Computed values

crystal; space group; system; theory; remark; result
Mo80O20 in the amorphous state; -; generated by melt quenching; GGA-PBEsol; a learned potential made the glass; "separation of the closest pair of O atoms 2.33 Å; minimum O–Mo pair distance r_min 1.95 Å; separation of the closest pair of Mo atoms 2.36 Å"
Al; Fm-3m; randomly placed interstitial O atoms, 2.9 per 100 lattice sites; GGA-PBEsol; -; "minimum interatomic distance r_min for O-O pairs 2.70 Å; smallest separation between any oxygen atom and its nearest aluminum neighbour 1.86 Å; minimum interatomic distance r_min for Al-Al pairs 2.69 Å"
Cu80O20 in the amorphous state; -; generated by melt quenching; GGA-PBEsol; a learned potential made the glass; "separation of the closest pair of O atoms 2.70 Å; minimum O–Cu pair distance r_min 1.80 Å; separation of the closest pair of Cu atoms 2.31 Å"
orthorhombic nickel monosilicide; Pnma, orthorhombic; random distribution of interstitial oxygen, concentration of 12.0 per 100 host sites; GGA-PBEsol; "a cell changed shape, which a film might not allow; not fully relaxed"; "minimum interatomic distance r_min for O-O pairs 2.55 Å; smallest separation between any oxygen atom and its nearest nickel neighbour 1.86 Å; smallest separation between any oxygen atom and its nearest silicon neighbour 1.64 Å; minimum interatomic distance r_min for Ni-Ni pairs 2.33 Å; smallest separation between any nickel atom and its nearest silicon neighbour 2.14 Å; minimum interatomic distance r_min for Si-Si pairs 2.40 Å"
CuAl2; I4/mcm; randomly placed interstitial O atoms, 2.9 per 100 lattice sites; GGA-PBEsol; -; "minimum interatomic distance r_min for O-O pairs 4.41 Å; smallest separation between any oxygen atom and its nearest copper neighbour 3.01 Å; smallest separation between any oxygen atom and its nearest aluminum neighbour 1.88 Å; minimum interatomic distance r_min for Cu-Cu pairs 2.36 Å; smallest separation between any copper atom and its nearest aluminum neighbour 2.48 Å; minimum interatomic distance r_min for Al-Al pairs 2.62 Å"
Rh80O20 in the amorphous state; -; generated by melt quenching; GGA-PBEsol; a learned potential made the glass; "separation of the closest pair of O atoms 2.43 Å; minimum O–Rh pair distance r_min 1.90 Å; separation of the closest pair of Rh atoms 2.39 Å"
cubic ruthenium aluminide; Pm-3m, cubic; random distribution of interstitial oxygen, concentration of 11.8 per 100 host sites; GGA-PBEsol; -; "minimum interatomic distance r_min for O-O pairs 2.39 Å; smallest separation between any oxygen atom and its nearest aluminum neighbour 1.77 Å; smallest separation between any oxygen atom and its nearest ruthenium neighbour 1.96 Å; minimum interatomic distance r_min for Al-Al pairs 2.60 Å; smallest separation between any aluminum atom and its nearest ruthenium neighbour 2.40 Å; minimum interatomic distance r_min for Ru-Ru pairs 2.41 Å"
orthorhombic rhodium silicide; Pnma, orthorhombic; random distribution of interstitial oxygen, concentration of 6.0 per 100 host sites; GGA-PBEsol; many defects may have changed form on relaxing; "minimum interatomic distance r_min for O-O pairs 2.50 Å; smallest separation between any oxygen atom and its nearest rhodium neighbour 1.97 Å; smallest separation between any oxygen atom and its nearest silicon neighbour 1.67 Å; minimum interatomic distance r_min for Rh-Rh pairs 2.63 Å; smallest separation between any rhodium atom and its nearest silicon neighbour 2.24 Å; minimum interatomic distance r_min for Si-Si pairs 2.53 Å"
Ir80O20 in the amorphous state; -; generated by melt quenching; GGA-PBEsol; "its elements have begun to separate, so it may depend on the cell's size; a learned potential made the glass"; "separation of the closest pair of O atoms 2.28 Å; minimum O–Ir pair distance r_min 1.86 Å; separation of the closest pair of Ir atoms 2.48 Å"
cubic nickel monoaluminide; Pm-3m, cubic; random distribution of interstitial oxygen, concentration of 6.1 per 100 host sites; GGA-PBEsol; not fully relaxed; "minimum interatomic distance r_min for O-O pairs 2.50 Å; smallest separation between any oxygen atom and its nearest aluminum neighbour 1.76 Å; smallest separation between any oxygen atom and its nearest nickel neighbour 1.86 Å; minimum interatomic distance r_min for Al-Al pairs 2.65 Å; smallest separation between any aluminum atom and its nearest nickel neighbour 2.24 Å; minimum interatomic distance r_min for Ni-Ni pairs 2.37 Å"
ZrN; Fm-3m; randomly placed O atoms on N sites, 12.0 per 100 lattice sites, or 24% of the N sites; GGA-PBEsol; -; "minimum interatomic distance r_min for O-O pairs 3.10 Å; smallest separation between any oxygen atom and its nearest nitrogen neighbour 3.10 Å; smallest separation between any oxygen atom and its nearest zirconium neighbour 2.25 Å; minimum interatomic distance r_min for N-N pairs 3.18 Å; smallest separation between any nitrogen atom and its nearest zirconium neighbour 2.18 Å; minimum interatomic distance r_min for Zr-Zr pairs 3.02 Å"
tetragonal niobium trialuminide; I4/mmm, tetragonal; random distribution of interstitial oxygen, D0_22 phase, defect concentration 12.0 per 100 lattice sites; GGA-PBEsol; -; "minimum interatomic distance r_min for O-O pairs 2.45 Å; smallest separation between any oxygen atom and its nearest niobium neighbour 2.10 Å; smallest separation between any oxygen atom and its nearest aluminum neighbour 1.79 Å; minimum interatomic distance r_min for Nb-Nb pairs 3.53 Å; smallest separation between any niobium atom and its nearest aluminum neighbour 2.61 Å; minimum interatomic distance r_min for Al-Al pairs 2.56 Å"